The reaction O-H* + HfCp(NMe2)3 → O-Hf(C5H5)(NMe2)2* + HNMe2 (HfCp(NMe2)3 = (cyclopentadienyl)tris(dimethylamido)hafnium) on methylated a-SiO2 representing SiOCH, with surface densities of 2.8 nm⁻² for Si-CH3 and 1.4 nm⁻² for OH (A = 1.45 nm², P = 10 Pa) was studied in transition-state theory on r2SCAN+rVV10 (remark: this method missed its lab check on sticking probabilities; one patch of a glass that a learned potential made; the slab may have a lower form), where its Arrhenius activation energy of the reaction from the adsorbed state (250 °C) equals 0.08 eV, its log10 of the prefactor of the reaction from the adsorbed state in s⁻¹ (250 °C) equals 12.5, its log10 of the rate constant of the reaction from the adsorbed state in s⁻¹ (250 °C) equals 11.8, its log10 of the reverse rate constant in s⁻¹ (250 °C) equals 3.1 and its log10 of the reaction probability per collision (250 °C) equals 0.0.
Within transition-state theory on r2SCAN+rVV10, the reaction MoF6 → MoF5* + F* on wurtzite CoO(0001) with 5.7 bridging OH per nm² (a model of cobalt's native oxide) (1.40 nm² cell, gas at 10 Pa) (remark: this method missed its lab check on sticking probabilities; a higher saddle may lie on the way; a lower path may exist; includes a rearrangement of the surface; other bonds change too; the saddle may be that of another motion) is found to have a Arrhenius activation energy of the reaction from the adsorbed state (250 °C) of 0.45 eV, a log10 of the prefactor of the reaction from the adsorbed state in s⁻¹ (250 °C) of 13.1 and a log10 of the rate constant of the reaction from the adsorbed state in s⁻¹ (250 °C) of 8.7.
The reaction O-H* + Hf(OtBu)4 → O-Hf(OtBu)3* + tBuOH (Hf(OtBu)4 = tetrakis(tert-butoxo)hafnium) at a full inhibitor layer of acetylacetone (enol) (bound by Hacac + OH* → C5H7O2* + H2O; 3.3 per nm²), less one molecule per cell, on amorphous HfO2 surface bearing 6.7 OH groups per nm² (A = 1.19 nm², P = 10 Pa) was studied in transition-state theory on r2SCAN+rVV10 (remark: not checked against measurements; a surface atom is drawn up, over an unknown barrier; an unconfirmed saddle; crowded by its periodic images; one patch of a glass that a learned potential made; with estimated vibrations), where its Arrhenius activation energy of the reaction from the adsorbed state (250 °C) equals 1.90 eV, its log10 of the prefactor of the reaction from the adsorbed state in s⁻¹ (250 °C) equals 8.8 and its log10 of the rate constant of the reaction from the adsorbed state in s⁻¹ (250 °C) equals -9.5.
The reaction HfCp(NMe2)3 → C11H22HfN3* + H* (by C-H scission; HfCp(NMe2)3 = (cyclopentadienyl)tris(dimethylamido)hafnium) at a full inhibitor layer of benzenethiol (bound by PhSH → C6H5S* + ½ H2; 5.4 per nm²), less one molecule per cell, on bare Cu(111) (1.48 nm² cell, gas at 10 Pa) was studied in transition-state theory on rev-vdW-DF2//r2SCAN+rVV10 (remark: not checked against measurements; a higher saddle may lie on the way; a surface atom is drawn up, over an unknown barrier; an unconfirmed saddle; with estimated vibrations), where its Arrhenius activation energy of the reaction from the adsorbed state (250 °C) equals 2.79 eV, its log10 of the rate constant of the reaction from the adsorbed state in s⁻¹ (250 °C) equals -14.2 and its log10 of the reaction probability per collision (250 °C) equals -28.8.
The reaction Hf(NMe2)4 → C8H23HfN4* + H* (by C-H scission; Hf(NMe2)4 = tetrakis(dimethylamido)hafnium) at a full inhibitor layer of hexanethiol (bound by HexSH → C6H13S* + ½ H2; 5.7 per nm²), less one molecule per cell, on Ru(0001) (clean surface) (A = 1.57 nm², P = 10 Pa) was studied in transition-state theory on rev-vdW-DF2//r2SCAN+rVV10 (remark: not checked against measurements; from a constrained structure, not a true saddle; with estimated vibrations), where its Arrhenius activation energy of the reaction from the adsorbed state (250 °C) equals 4.18 eV, its log10 of the rate constant of the reaction from the adsorbed state in s⁻¹ (250 °C) equals -31.6 and its log10 of the reaction probability per collision (250 °C) equals -45.5.
Within transition-state theory on optB88-vdW//r2SCAN+rVV10, the reaction Mo(CO)6 → Mo(CO)5* + CO* at a full inhibitor layer of pyridine (bound by pyridine → C5H4N* + ½ H2; 4.6 per nm²), less one molecule per cell, on bare Mo(110) (1.54 nm² cell, gas at 10 Pa) (remark: not checked against measurements; from a constrained structure, not a true saddle; the rate leaves out the wait in a deeper state, so may be far too fast; the top may be a constrained point on the way into the layer; with estimated vibrations) is found to have a Arrhenius activation energy of the reaction from the adsorbed state (250 °C) of 0.26 eV, a log10 of the rate constant of the reaction from the adsorbed state in s⁻¹ (250 °C) of 8.3, a log10 of the reverse rate constant in s⁻¹ (250 °C) of -2.7 and a log10 of the reaction probability per collision (250 °C) of -3.7.
The reaction Ru(tmm)(CO)3 → Ru(tmm)(CO)2* + CO* (Ru(tmm)(CO)3 = tricarbonyl(trimethylenemethane)ruthenium) at a full inhibitor layer of benzotriazole (bound by benzotriazole → C6H4N3* + ½ H2; 5.0 per nm²), less one molecule per cell, on clean TiN (100) facet (A = 1.78 nm², P = 10 Pa) was studied in transition-state theory on rev-vdW-DF2//r2SCAN+rVV10 (remark: not checked against measurements; a higher saddle may lie on the way; from a constrained structure, not a true saddle; with estimated vibrations), where its Arrhenius activation energy of the reaction from the adsorbed state (250 °C) equals 3.32 eV, its log10 of the rate constant of the reaction from the adsorbed state in s⁻¹ (250 °C) equals -20.7, its log10 of the reverse rate constant in s⁻¹ (250 °C) equals -0.1 and its log10 of the forward rate per site in s⁻¹, ignoring the reverse reaction (250 °C) equals -31.5.
The reaction O-H* + HfCl4 → O-HfCl3* + HCl on disordered RuO2 layer on Ru(0001), with 3.8 OH per nm² (a model of ruthenium's native oxide) (1.57 nm² cell, gas at 10 Pa) was studied in transition-state theory on optB88-vdW//r2SCAN+rVV10 (remark: r2SCAN+rVV10 missed its lab check on sticking probabilities; a structure isn't fully relaxed; includes a change of the surface's moments; its electronic state is in doubt; one patch of a glass that a learned potential made; with estimated vibrations), where its Arrhenius activation energy of the reaction from the adsorbed state (250 °C) equals 0.98 eV and its log10 of the rate constant of the reaction from the adsorbed state in s⁻¹ (250 °C) equals 2.4.
The reaction N-H* + SiMe2Cl2 → N-SiMe2Cl* + HCl (SiMe2Cl2 = dichlorodimethylsilane) on amorphous Si3N4 with 4.3 NH2 and 4.3 NH per nm² (1.16 nm² cell, gas at 10 Pa) was studied in transition-state theory on optB88-vdW//r2SCAN+rVV10 (remark: r2SCAN+rVV10 missed its lab check on sticking probabilities; its edge-sharing tetrahedra may be unusually reactive; one patch of a glass that a learned potential made; the slab has a lower form), where its Arrhenius activation energy of the reaction from the adsorbed state (250 °C) equals 0.57 eV, its log10 of the rate constant of the reaction from the adsorbed state in s⁻¹ (250 °C) equals 6.9 and its log10 of the reaction probability per collision (250 °C) equals -5.1.
Within transition-state theory on optB88-vdW//r2SCAN+rVV10, the reaction [C4H12NSi]* + Mo(PhEt)2 → [C4H12NSi]Mo(PhEt)* + PhEt (Mo(PhEt)2 = bis(ethylbenzene)molybdenum) at a full inhibitor layer of bis(dimethylamino)dimethylsilane (bound by SiMe2(NMe2)2 + H* → SiC4H12N* + C2H7N; 1.8 per nm²) on amorphous Al2O3 surface bearing 7.2 OH groups per nm² (A = 1.11 nm², P = 10 Pa) (remark: not checked against measurements; crowded by its periodic images; from a constrained structure, not a true saddle; one patch of a glass that a learned potential made; the slab has a lower form; with estimated vibrations) is found to have a Arrhenius activation energy of the reaction from the adsorbed state (250 °C) of 2.03 eV and a log10 of the rate constant of the reaction from the adsorbed state in s⁻¹ (250 °C) of -7.3.
Within transition-state theory on rev-vdW-DF2//r2SCAN+rVV10, the reaction Hf(NEtMe)4 → C12H31HfN4* + H* (by C-H scission; Hf(NEtMe)4 = tetrakis(ethylmethylamido)hafnium) on bare W(110) (1.13 nm² cell, gas at 10 Pa) (remark: this method missed its lab check on sticking probabilities; crowded by its periodic images) is found to have a Arrhenius activation energy of the reaction from the adsorbed state (250 °C) of 0.29 eV, a log10 of the rate constant of the reaction from the adsorbed state in s⁻¹ (250 °C) of 10.1, a log10 of the reverse rate constant in s⁻¹ (250 °C) of 1.6 and a log10 of the reaction probability per collision (250 °C) of 0.0.
The reaction Mo(MeCp)(CO)2(NO) → O* + C8H7MoNO2* (Mo(MeCp)(CO)2(NO) = dicarbonyl(methylcyclopentadienyl)(nitrosyl)molybdenum) on Co(0001) (clean surface) (A = 0.84 nm², P = 10 Pa) was studied in transition-state theory on optB88-vdW//r2SCAN+rVV10 (remark: r2SCAN+rVV10 missed its lab check on sticking probabilities; other bonds change too; with estimated vibrations), where its Arrhenius activation energy of the reaction from the adsorbed state (250 °C) equals 0.55 eV, its log10 of the rate constant of the reaction from the adsorbed state in s⁻¹ (250 °C) equals 7.8, its log10 of the reverse rate constant in s⁻¹ (250 °C) equals -13.6 and its log10 of the reaction probability per collision (250 °C) equals 0.0.
The reaction Si-H* + HfCp(OMe)3 → Si-OMe* + HfH(C5H5)(OMe)2 (HfCp(OMe)3 = (cyclopentadienyl)trimethoxohafnium) on Si(100)-(2×1), with one H on each dimer atom (1.18 nm² cell, gas at 10 Pa) was studied in transition-state theory on rev-vdW-DF2//r2SCAN+rVV10 (remark: this method missed its lab check on sticking probabilities; the saddle covers only part of the step), where its Arrhenius activation energy of the reaction from the adsorbed state (250 °C) equals 0.67 eV, its log10 of the rate constant of the reaction from the adsorbed state in s⁻¹ (250 °C) equals 5.0, its log10 of the reverse rate constant in s⁻¹ (250 °C) equals 10.3 and its log10 of the reaction probability per collision (250 °C) equals -10.3.
Within transition-state theory on r2SCAN+rVV10, the reaction O-H* + MoO2Cl2 → O-MoO2Cl* + HCl at a full inhibitor layer of 3-hexyne (bound by hexyne + H* → C6H11*; 2.7 per nm²) on amorphous TiO2 with 4.1 OH per nm² (1.46 nm² cell, gas at 10 Pa) (remark: not checked against measurements; an unconfirmed saddle; one patch of a glass that a learned potential made; with estimated vibrations) is found to have a Arrhenius activation energy of the reaction from the adsorbed state (400 °C) of 0.28 eV, a log10 of the prefactor of the reaction from the adsorbed state in s⁻¹ (400 °C) of 13.2, a log10 of the rate constant of the reaction from the adsorbed state in s⁻¹ (400 °C) of 11.1 and a log10 of the reaction probability per collision (400 °C) of -2.0.
The reaction O-H* + Ru(tmm)(CO)3 → O-Ru(CO)3(tmm·H)* (Ru(tmm)(CO)3 = tricarbonyl(trimethylenemethane)ruthenium) at a full inhibitor layer of aniline (bound by aniline + OH* → C6H6N* + H2O; 4.2 per nm²) on Cu2O(100) with 5.6 bridging OH per nm² (a model of copper's native oxide) (1.43 nm² cell, gas at 10 Pa) was studied in transition-state theory on HSE06-D3(BJ)//r2SCAN+rVV10 (remark: not checked against measurements; from a constrained structure, not a true saddle; with estimated vibrations), where its Arrhenius activation energy of the reaction from the adsorbed state (250 °C) equals 4.47 eV, its log10 of the rate constant of the reaction from the adsorbed state in s⁻¹ (250 °C) equals -30.2 and its log10 of the reaction probability per collision (250 °C) equals -43.7.
The reaction O-H* + MoO2Br2 → O-MoO2Br* + HBr on hydroxylated m-ZrO2(-111) with 4.5 × 10¹⁴ bridging OH/cm² (A = 1.33 nm², P = 10 Pa) was studied in transition-state theory on optB88-vdW//r2SCAN+rVV10 (remark: r2SCAN+rVV10 missed its lab check on sticking probabilities; includes a rearrangement of the surface; the adsorbed molecule has a nearly broken bond; with estimated vibrations), where its Arrhenius activation energy of the reaction from the adsorbed state (250 °C) equals 0.44 eV and its log10 of the rate constant of the reaction from the adsorbed state in s⁻¹ (250 °C) equals 7.5.